Relaxed structures from a DFT study of Cl on C's site next to Sc on Si's site in SiC (P63mc); 4H polytype, on the hexagonal site of C and the quasi-cubic site of Si

They can include metastable forms, forms that only their symmetry keeps from distorting, and reference structures, such as a clean host or a free molecule. Many lattices were held, and may come from another functional. Learned potentials proposed many of the starting structures, and made any amorphous part.

A supercell with the defect (79 C, 1 Cl, 1 Sc and 79 Si atoms, charge -1, net moment 1 μB), relaxed in HSE06:
160
Lattice="-6.1558 10.6622 0 7.6948 -2.6655 -10.0772 -12.3116 -5.3311 0" pbc="T T T"
Si -0.05 -5.308 -10.074
Si 1.542 -2.648 -10.063
Si 4.616 -2.621 -10.057
Si -3.081 -0.053 -10.07
Si 0.025 -0.029 -10.072
Si 1.601 2.659 -10.069
Si 0.018 5.339 -10.059
Si -1.238 2.499 -9.947
Si -3.075 5.897 -9.859
C -6.153 -5.324 -8.198
C -3.077 -5.332 -8.198
C -7.701 -2.665 -8.206
C -4.614 -2.662 -8.198
C -1.529 -2.659 -8.199
C 1.527 -2.652 -8.172
C 4.634 -2.644 -8.166
C -9.233 -0.001 -8.194
C -6.158 -0.003 -8.196
C -3.07 -0.003 -8.183
C 0.007 0.001 -8.18
C 3.08 0 -8.184
C -10.777 2.655 -8.205
C -7.698 2.664 -8.196
C 1.552 2.664 -8.179
C -6.154 5.338 -8.185
C 0.004 5.331 -8.178
C -1.513 2.654 -8.145
C -3.071 5.335 -8.114
C -4.609 2.667 -8.047
Si -4.619 -6.231 -7.575
Si -6.162 -3.546 -7.574
Si -3.07 -3.55 -7.576
Si -7.694 -0.89 -7.564
Si -4.619 -0.887 -7.556
Si -1.537 -0.894 -7.551
Si -9.234 1.778 -7.564
Si 3.088 1.775 -7.552
Si -7.695 4.44 -7.557
Si 1.548 4.443 -7.55
Si -0.005 -3.549 -7.549
Si 1.54 -0.887 -7.544
Si 4.63 -0.874 -7.537
Si -6.155 1.776 -7.539
Si -3.089 1.767 -7.529
Si 0.034 1.761 -7.518
Si -4.627 4.434 -7.527
Si -1.527 4.447 -7.535
Si -3.075 7.145 -7.541
Si 0.003 7.117 -7.548
C -7.679 -6.202 -5.654
C -9.239 -3.554 -5.663
C -6.193 -3.526 -5.706
C -3.051 -3.539 -5.703
C -10.773 -0.89 -5.657
C -7.7 -0.883 -5.673
C -4.621 -0.888 -5.674
C -1.538 -0.889 -5.657
C 1.536 -0.886 -5.657
C -12.316 1.771 -5.658
C -9.233 1.77 -5.671
C -10.772 4.396 -5.707
C -7.698 4.44 -5.674
C -6.156 7.109 -5.655
C -3.079 7.123 -5.65
C -6.171 1.769 -5.647
C -3.063 1.769 -5.639
C 0.006 1.774 -5.64
C -1.538 4.439 -5.65
C -4.621 4.46 -5.638
Si -7.699 -2.656 -5.059
Si -4.621 -2.709 -5.06
Si -10.768 2.659 -5.056
Si -4.62 2.667 -5.051
Si -9.279 5.35 -5.063
Si -9.226 -5.334 -5.045
Si -6.082 -5.285 -5.017
Si -10.765 -2.665 -5.029
Si -1.542 -2.669 -5.045
Si -12.31 0.002 -5.031
Si -9.227 0.004 -5.042
Si -6.154 -0.006 -5.043
Si -3.085 -0.01 -5.036
Si -0.003 -0.006 -5.028
Si -13.849 2.683 -5.043
Si -7.699 2.672 -5.043
Si -1.538 2.662 -5.024
Si -6.169 5.33 -5.037
Si -3.081 5.342 -5.035
Si -4.619 8 -5.034
Si -10.786 6.212 -3.268
C -9.266 -5.339 -3.168
C -7.697 -2.654 -3.174
C -4.62 -2.596 -3.161
C -9.232 0.001 -3.154
C -6.159 0.001 -3.15
C -13.868 2.647 -3.166
C -10.759 2.662 -3.166
C -4.618 2.664 -3.156
C -9.174 5.294 -3.163
C -10.772 -2.666 -3.143
C -12.308 0.001 -3.145
C -3.079 0.004 -3.147
C -0.015 -0.005 -3.145
C -7.692 2.663 -3.147
C -1.536 2.669 -3.142
C -12.391 5.288 -3.062
C -6.149 5.328 -3.145
C -3.078 5.325 -3.149
C -7.703 7.988 -3.142
C -4.624 7.995 -3.145
Si -10.788 -4.447 -2.52
Si -7.762 -4.421 -2.529
Si -12.309 -1.773 -2.515
Si -9.231 -1.771 -2.519
Si -6.158 -1.772 -2.531
Si -3.084 -1.765 -2.52
Si -13.855 0.881 -2.522
Si -10.763 0.889 -2.518
Si -7.69 0.889 -2.526
Si -4.621 0.89 -2.526
Si -1.546 0.893 -2.517
Si -12.324 3.491 -2.525
Si -15.389 3.555 -2.528
Si -9.224 3.551 -2.531
Si -6.153 3.551 -2.525
Si -3.082 3.55 -2.523
Si -7.683 6.205 -2.524
Si -4.611 6.218 -2.526
Si -6.162 8.879 -2.519
C -12.31 3.294 -0.697
C -14.089 6.349 -0.702
Cl -10.48 6.391 -0.704
C -10.833 -4.445 -0.627
C -12.314 -1.773 -0.625
C -6.205 -1.761 -0.635
C -9.255 -1.744 -0.625
C -13.87 0.842 -0.629
C -10.748 0.859 -0.624
C -7.689 0.892 -0.629
C -4.623 0.903 -0.631
C -1.547 0.909 -0.625
C -9.224 3.523 -0.616
C -3.084 3.542 -0.627
C -15.383 3.557 -0.63
C -6.148 3.555 -0.621
C -7.624 6.214 -0.606
C -4.593 6.222 -0.631
C -9.177 8.938 -0.62
C -6.153 8.88 -0.625
Sc -12.434 5.273 -0.104
Si -13.85 -2.658 -0.004
Si -10.782 -2.664 -0.007
Si -12.308 -0.004 -0.007
Si -9.226 0.002 -0.002
Si -0.032 -0.002 -0.007
Si -13.861 2.606 -0.012
Si -16.921 2.667 -0.005
Si -4.613 2.662 0.001
Si -15.453 5.348 -0.012
Si -3.079 5.309 -0.008
